ordered Cd0.5Zn0.5S (P3m1, No. 156) | PBE | length of lattice vector a 4.007 Å | unit cell dimension c 6.629 Å | density 4.359 g/cm^3 | average nearest-neighbor distance ⟨dNN⟩ 2.411 Å | minimum distance from Zn to its nearest neighbors 2.350 Å | longest Zn–neighbour distance in the first coordination sphere 2.422 Å
IrPt3Ni4Si8 (Pm) | PBEsol | length of lattice vector a 7.828 Å | b 3.487 Å | unit cell dimension c 7.852 Å | density 9.621 g/cm^3 | average nearest-neighbor distance ⟨dNN⟩ 2.328 Å | conventional-cell β 95.10 deg